With r2SCAN, we obtain for MnCrFe$_4$Pt$_2$Pd$_4$ in P$\bar{1}$ a density of states within about 0.4 eV of the Fermi level of 0.723 states/eV per atom, a spin polarisation near the Fermi level of -21.96 % and a largest spin moment on one atom of 3.944 μB.